YCu2Al3 (P6/mmm) by r²SCAN+D3(BJ)+SOC -> density of states N(E) averaged over approximately E_F ± 0.4 eV 0.256 states/eV per atom
Ti3Ni2Au3 (P-62m), titanium-site scandium (Sc_Ti), 1 out of 9 by r²SCAN+rVV10 (remark: doubtful: the average over energy may be far from the value at the Fermi level itself, and can even change the other way) -> density of states N(E) averaged over approximately E_F ± 0.4 eV 0.722 states/eV per atom
AgAl7 (P4/mmm), neutral Ag-on-Al antisite (site 3 of 4), 32-atom cell by v2-sregTM -> density of states N(E) averaged over approximately E_F ± 0.4 eV 0.370 states/eV per atom
Hf3TiSe4Te4 (P3m1), Ta substituting for Hf (next to 3 Se and 3 Te), 1 in 9 by DFT-LDA -> density of states N(E) averaged over approximately E_F ± 0.4 eV 0.421 states/eV per atom